First-principles data

Task: estimate the GW (G₀W₀@r2SCAN) result for Ir2P2Sr in P3221, trigonal.
Answer: calculated least direct gap 0.48 eV, quasiparticle weight at valence top 0.75 and quasiparticle weight at conduction bottom 0.75

Task: estimate the HSE result for Mg3N4Tc in Pmn21, orthorhombic.
Answer: calculated least direct gap 1.22 eV